First-principles data

AgFeF4 in Cmcm by r2SCAN+U -> calculated energy band gap 1.9 eV
CuNbO3 in C2/m, gap: HSE06, wavelength: 589, thickness: 500 by r2SCAN with independent particles and HSE06's gap, where absorption reaches 1 per μm (remark: by direct transitions alone, 0.04 eV above the indirect gap) -> absorption onset (α = 1 μm⁻¹) 2.25 eV
LaUIr2Si6 in P4mm by GGA-PBE -> formation enthalpy -0.7 eV/atom
CaAuAl3 in I4mm by r²SCAN -> calculated energy band gap 0.0 eV